DFT results

Compound, System, Method, Remark, Result
amorphous Al₂O₃ surface with an OH density of 7.2 nm⁻², "reaction O-H* + AlMe2(OiPr) → O-AlMe(OiPr)* + CH4 (AlMe2(OiPr) = isopropoxodimethylaluminium) at a full inhibitor layer of acetic acid (bound by AcOH + OH* → C2H3O2* + H2O; 5.4 per nm²), less one molecule per cell,, in-plane cell area 1.11 nm², pressure of the gas 10 Pa", transition-state theory on optB88-vdW//r2SCAN+rVV10, not checked against measurements; one patch of a glass that a learned potential made; the reference layer relaxed to a lower form; the slab has a lower form; with estimated vibrations, "log10(net TOF / s⁻¹) at 150 °C, without competing reactions -4.6; log10(net TOF / s⁻¹) at 250 °C, without competing reactions -2.4; log10(net TOF / s⁻¹) at 350 °C, without competing reactions -2.6"
clean C54-TiSi₂(001) surface, "reaction [C2H6N]* + Ru(tmm)(CO)3 → [C2H6N]Ru(tmm)(CO)2* + CO (Ru(tmm)(CO)3 = tricarbonyl(trimethylenemethane)ruthenium) at a full inhibitor layer of bis(dimethylamino)dimethylsilane (bound by SiMe2(NMe2)2 → SiC4H12N* + C2H6N*; 1.3 per nm²), in-plane cell area 1.57 nm², pressure of the gas 10 Pa", transition-state theory on rev-vdW-DF2//r2SCAN+rVV10, "not checked against measurements; a higher saddle may lie on the way; from a constrained structure, not a true saddle; the constraint may raise the top; the slab has a lower form; the true top may be higher; with estimated vibrations", "log10(net TOF / s⁻¹) at 150 °C, without competing reactions -33.0; log10(net TOF / s⁻¹) at 250 °C, without competing reactions -27.1; log10(net TOF / s⁻¹) at 350 °C, without competing reactions -23.1"
"bare tetragonal W2N(001), of the β-Mo2N type", "reaction SiMe3(NMe2) → SiMe3* + NMe2* (SiMe3(NMe2) = (dimethylamino)trimethylsilane), in-plane cell area 1.46 nm², pressure of the gas 10 Pa", transition-state theory on optB88-vdW//r2SCAN+rVV10, "r2SCAN+rVV10 missed its lab check on sticking probabilities; a lower path may exist; a structure isn't fully relaxed; its electronic state is in doubt; the product can fall back, so it assumes a further step that takes 1 s; the slab has a lower form; with estimated vibrations", "log10(net TOF / s⁻¹) at 150 °C, without competing reactions -1.4; log10(net TOF / s⁻¹) at 250 °C, without competing reactions -3.3; log10(net TOF / s⁻¹) at 350 °C, without competing reactions -5.5; log10(net TOF / s⁻¹) at 450 °C, without competing reactions -7.1"
"a-Si₂N₂O surface with 1.7 NH₂ nm⁻², 3.4 OH nm⁻² and 3.4 NH nm⁻²", "reaction Ru(tmm)(CO)3 → RuC7H6O3* (in which the surface's Si-N bond parts; Ru(tmm)(CO)3 = tricarbonyl(trimethylenemethane)ruthenium), in-plane cell area 1.18 nm², pressure of the gas 10 Pa", transition-state theory on r2SCAN+rVV10, this method missed its lab check on sticking probabilities; its edge-sharing tetrahedra may be unusually reactive; one patch of a glass that a learned potential made; the slab has a lower form; with estimated vibrations, "log10(net TOF / s⁻¹) at 150 °C, without competing reactions -18.6; log10(net TOF / s⁻¹) at 250 °C, without competing reactions -15.2; log10(net TOF / s⁻¹) at 350 °C, without competing reactions -12.9; log10(net TOF / s⁻¹) at 450 °C, without competing reactions -11.2"
amorphous WO₃ with 4.1 OH/nm² (model of the native oxide on W), "reaction O-H* + SiMe3(NMe2) → O-SiMe3* + HNMe2 (SiMe3(NMe2) = (dimethylamino)trimethylsilane), in-plane cell area 1.46 nm², pressure of the gas 10 Pa", transition-state theory on ωB97M-V//r2SCAN+rVV10, r2SCAN+rVV10 missed its lab check on sticking probabilities; a higher saddle may lie on the way; a lower path may exist; no saddle was found; one patch of a glass that a learned potential made; with estimated vibrations, "log10(net TOF / s⁻¹) at 150 °C, without competing reactions 4.4; log10(net TOF / s⁻¹) at 250 °C, without competing reactions 4.3; log10(net TOF / s⁻¹) at 350 °C, without competing reactions 4.2; log10(net TOF / s⁻¹) at 450 °C, without competing reactions 3.9"
bare TiN(100), "reaction [C2H6N]* + Ru(EtCp)(dmpd) → dmpd* + [C2H6N]Ru(EtCp)* (Ru(EtCp)(dmpd) = (2,4-dimethylpentadienyl)(ethylcyclopentadienyl)ruthenium) at a full inhibitor layer of bis(dimethylamino)dimethylsilane (bound by SiMe2(NMe2)2 → SiC4H12N* + C2H6N*; 1.1 per nm²), less one molecule per cell,, 1.78 nm² cell, gas at 10 Pa", transition-state theory on optB88-vdW//r2SCAN+rVV10, "not checked against measurements; a structure isn't fully relaxed; from a constrained structure, not a true saddle; its electronic state is in doubt; other bonds change too; with estimated vibrations", "log10(net TOF / s⁻¹) at 150 °C, without competing reactions -34.4; log10(net TOF / s⁻¹) at 250 °C, without competing reactions -28.0; log10(net TOF / s⁻¹) at 350 °C, without competing reactions -23.7"
amorphous TiO₂ with 4.1 OH sites per square nanometer on which Ru(PhEt)(Et-chd) has chemisorbed by Ru-O bond formation and H transfer from surface O-H to the Et-chd ligand, "reaction Ru(PhEt)(Et-chd·H)* + H2 → Ru(Et-chd·H)(H2)* + PhEt (with the co-reactant's H-H bond parted), in-plane cell area 1.46 nm², pressure of the gas 10 Pa", transition-state theory on rev-vdW-DF2//r2SCAN+rVV10, "not checked against measurements; a lower path may exist; from a constrained structure, not a true saddle; one patch of a glass that a learned potential made; the precursor's own reaction is doubtful; with estimated vibrations", "log10(net TOF / s⁻¹) at 150 °C, without competing reactions -3.2; log10(net TOF / s⁻¹) at 250 °C, without competing reactions -1.6; log10(net TOF / s⁻¹) at 350 °C, without competing reactions -0.7; log10(net TOF / s⁻¹) at 450 °C, without competing reactions 0.0"
amorphous SiO₂ surface with an OH density of 4.1 nm⁻², "reaction O-H* + Ru(EtCp)2 → O-Ru(EtCp)* + EtCpH (Ru(EtCp)2 = bis(ethylcyclopentadienyl)ruthenium) at a full inhibitor layer of bis(dimethylamino)dimethylsilane (bound by SiMe2(NMe2)2 + H* → SiC4H12N* + C2H7N; 2.1 per nm²), in-plane cell area 1.45 nm², pressure of the gas 10 Pa", transition-state theory on ωB97M-V//r2SCAN+rVV10, not checked against measurements; one patch of a glass that a learned potential made; the slab has a lower form; with estimated vibrations, "log10(net TOF / s⁻¹) at 150 °C, without competing reactions -31.6; log10(net TOF / s⁻¹) at 250 °C, without competing reactions -26.2; log10(net TOF / s⁻¹) at 350 °C, without competing reactions -22.5"
bare Ru(0001) slab, "reaction Hacac → C5H7O2* + H* (by C-H scission; Hacac = acetylacetone (enol)), in-plane cell area 1.01 nm², pressure of the gas 10 Pa", transition-state theory on rev-vdW-DF2//r2SCAN+rVV10, this method missed its lab check on sticking probabilities, "log10(net TOF / s⁻¹) at 150 °C, without competing reactions 4.4; log10(net TOF / s⁻¹) at 250 °C, without competing reactions 4.4; log10(net TOF / s⁻¹) at 350 °C, without competing reactions 4.3; log10(net TOF / s⁻¹) at 450 °C, without competing reactions 4.3"
bare Mo(110) slab, "reaction MoOCl4 → MoCl4* + O* at a full inhibitor layer of butylphosphonic acid (bound by BuPO3H2 → PC4H10O3* + ½ H2; 5.9 per nm²), in-plane cell area 1.54 nm², pressure of the gas 10 Pa", transition-state theory on r2SCAN+rVV10, "not checked against measurements; each molecule is taken to wait as the bound ion; from a constrained structure, not a true saddle; its electronic state is in doubt; other bonds change too; the adsorbed precursor is ionized, so this holds only at about one per cell; the final products' energy is unknown; the inhibitors move aside, over an unknown barrier; the top may be a constrained point on the way into the layer; with estimated vibrations", "log10(net TOF / s⁻¹) at 250 °C, without competing reactions -67.4; log10(net TOF / s⁻¹) at 400 °C, without competing reactions -49.7; log10(net TOF / s⁻¹) at 550 °C, without competing reactions -39.9"
amorphous HfO₂ surface with an OH density of 6.7 nm⁻², "reaction [C2H3O2]* + Ru(EtCp)2 → EtCp* + [C2H3O2]Ru(EtCp)* (Ru(EtCp)2 = bis(ethylcyclopentadienyl)ruthenium) at a full inhibitor layer of acetic acid (bound by AcOH + OH* → C2H3O2* + H2O; 6.7 per nm²), less one molecule per cell,, in-plane cell area 1.19 nm², pressure of the gas 10 Pa", transition-state theory on HSE06-D3(BJ)//r2SCAN+rVV10, "not checked against measurements; from a constrained structure, not a true saddle; one patch of a glass that a learned potential made; the final products' energy is unknown; with estimated vibrations", "log10(net TOF / s⁻¹) at 150 °C, without competing reactions -52.3; log10(net TOF / s⁻¹) at 250 °C, without competing reactions -42.7; log10(net TOF / s⁻¹) at 350 °C, without competing reactions -36.1"
hydroxylated m-ZrO₂(1̄11) with 4.5 bridging OH/nm², "reaction O-[C4H12NSi]* + Hf(NMe2)4 → O-Hf(NMe2)3* + [C4H12NSi]NMe2* (Hf(NMe2)4 = tetrakis(dimethylamido)hafnium) at a full inhibitor layer of bis(dimethylamino)dimethylsilane (bound by SiMe2(NMe2)2 + H* → SiC4H12N* + C2H7N; 2.3 per nm²), less one molecule per cell,, in-plane cell area 1.33 nm², pressure of the gas 10 Pa", transition-state theory on optB88-vdW//r2SCAN+rVV10, "not checked against measurements; an unconfirmed saddle; the product can fall back, so it assumes a further step that takes 1 s; with estimated vibrations", "log10(net TOF / s⁻¹) at 150 °C, without competing reactions -30.8; log10(net TOF / s⁻¹) at 250 °C, without competing reactions -25.5; log10(net TOF / s⁻¹) at 350 °C, without competing reactions -23.6"
bare Cu(111) slab, "reaction SiMe3(NHSiMe3) → hmds* + H* (by N-H scission; SiMe3(NHSiMe3) = hexamethyldisilazane), in-plane cell area 0.88 nm², pressure of the gas 10 Pa", transition-state theory on rev-vdW-DF2//r2SCAN+rVV10, this method missed its lab check on sticking probabilities; assumes that the H is carried off; crowded by its periodic images; with estimated vibrations, "log10(net TOF / s⁻¹) at 150 °C, without competing reactions -13.7; log10(net TOF / s⁻¹) at 250 °C, without competing reactions -11.3; log10(net TOF / s⁻¹) at 350 °C, without competing reactions -9.6; log10(net TOF / s⁻¹) at 450 °C, without competing reactions -8.3"
bare W(110) slab, "reaction Ru(EtCp)2 → C14H17Ru* + H* (by C-H scission; Ru(EtCp)2 = bis(ethylcyclopentadienyl)ruthenium) at a full inhibitor layer of aniline (bound by aniline → C6H6N* + ½ H2; 2.0 per nm²), less one molecule per cell,, in-plane cell area 1.48 nm², pressure of the gas 10 Pa", transition-state theory on rev-vdW-DF2//r2SCAN+rVV10, not checked against measurements; with estimated vibrations, "log10(net TOF / s⁻¹) at 150 °C, without competing reactions 4.2; log10(net TOF / s⁻¹) at 250 °C, without competing reactions 4.1; log10(net TOF / s⁻¹) at 350 °C, without competing reactions 4.1"
amorphous Si₃N₄ with 4.3 NH₂ and 4.3 NH per 100 Å² of surface, "reaction N-H* + HfCp2Cl2 → N-Hf(C5H5)2Cl* + HCl (HfCp2Cl2 = dichlorobis(cyclopentadienyl)hafnium) at a full inhibitor layer of acetic acid (bound by AcOH + NH2* → C2H3O2* + NH3; 4.3 per nm²), in-plane cell area 1.16 nm², pressure of the gas 10 Pa", transition-state theory on HSE06-D3(BJ)//r2SCAN+rVV10, not checked against measurements; a higher saddle may lie on the way; a spectator ligand has slipped on or left its metal; its edge-sharing tetrahedra may be unusually reactive; one patch of a glass that a learned potential made; the slab has a lower form; with estimated vibrations, "log10(net TOF / s⁻¹) at 150 °C, without competing reactions -36.5; log10(net TOF / s⁻¹) at 250 °C, without competing reactions -30.0; log10(net TOF / s⁻¹) at 350 °C, without competing reactions -25.6"
"non-crystalline RuO₂ skin on Ru(0001) carrying 3.8 OH groups per nm² (native oxide of ruthenium, modelled)", "reaction [C6H6N]* + Ru(tmm)(CO)3 → [C6H6N]Ru(tmm)(CO)2* + CO (Ru(tmm)(CO)3 = tricarbonyl(trimethylenemethane)ruthenium) at a full inhibitor layer of aniline (bound by aniline + OH* → C6H6N* + H2O; 3.8 per nm²), less one molecule per cell,, in-plane cell area 1.57 nm², pressure of the gas 10 Pa", transition-state theory on rev-vdW-DF2//r2SCAN+rVV10, "not checked against measurements; a spectator ligand has slipped on or left its metal; from a constrained structure, not a true saddle; its electronic state is in doubt; one patch of a glass that a learned potential made; the true top may be higher; with estimated vibrations", "log10(net TOF / s⁻¹) at 150 °C, without competing reactions -26.1; log10(net TOF / s⁻¹) at 250 °C, without competing reactions -21.4; log10(net TOF / s⁻¹) at 350 °C, without competing reactions -18.1"
Cu₂O(100) slab with 5.6 bridge-bonded OH per nm² (native Cu oxide model), "reaction O-H* + MoOF4 → O-MoF4(OH)*, in-plane cell area 1.43 nm², pressure of the gas 10 Pa", transition-state theory on optB88-vdW//r2SCAN+rVV10, "r2SCAN+rVV10 missed its lab check on sticking probabilities; an electron probably moves on adsorption; the product can fall back, so it assumes a further step that takes 1 s; with estimated vibrations", "log10(net TOF / s⁻¹) at 150 °C, without competing reactions -2.2; log10(net TOF / s⁻¹) at 250 °C, without competing reactions -1.8; log10(net TOF / s⁻¹) at 350 °C, without competing reactions -2.9; log10(net TOF / s⁻¹) at 450 °C, without competing reactions -4.3"
2×1-reconstructed Si(100) with both atoms of each dimer terminated by one H apiece, "reaction GeCl4 → GeCl3* + Cl* (opening one of the surface's Si-Si bonds), in-plane cell area 1.18 nm², pressure of the gas 10 Pa", transition-state theory on rev-vdW-DF2//r2SCAN+rVV10, "this method missed its lab check on sticking probabilities; from a constrained structure, not a true saddle; with estimated vibrations", "log10(net TOF / s⁻¹) at 150 °C, without competing reactions -13.4; log10(net TOF / s⁻¹) at 250 °C, without competing reactions -10.7; log10(net TOF / s⁻¹) at 350 °C, without competing reactions -8.9; log10(net TOF / s⁻¹) at 450 °C, without competing reactions -7.6"
amorphous Ta₂O₅ surface with an OH density of 4.7 nm⁻², "reaction C3H9OSi* + H* → C3H10OSi at a full inhibitor layer of (dimethylamino)trimethylsilane (bound by SiMe3(NMe2) + H* → SiC3H9* + C2H7N; 3.9 per nm²), surface cell area 1.27 nm²", transition-state theory on r2SCAN+rVV10, this method missed its lab check on layers' densities and losses; one patch of a glass that a learned potential made; the loss may only thin the layer; the slab has a lower form, "log10(net TOF / s⁻¹) at 150 °C, without competing reactions -0.4; log10(net TOF / s⁻¹) at 250 °C, without competing reactions 2.1; log10(net TOF / s⁻¹) at 350 °C, without competing reactions 3.8; log10(net TOF / s⁻¹) at 450 °C, without competing reactions 5.0"
Si₀.₅Ge₀.₅(100)-2×1 surface with one chlorine atom bonded to each end of every dimer, "reaction Cl* + SiH3Me → H* + SiH2MeCl (SiH3Me = methylsilane), in-plane cell area 1.22 nm², pressure of the gas 10 Pa", transition-state theory on r2SCAN+rVV10, this method missed its lab check on sticking probabilities; one random arrangement of the alloy, "log10(net TOF / s⁻¹) at 150 °C, without competing reactions -12.1; log10(net TOF / s⁻¹) at 250 °C, without competing reactions -9.7; log10(net TOF / s⁻¹) at 350 °C, without competing reactions -8.0; log10(net TOF / s⁻¹) at 450 °C, without competing reactions -6.7"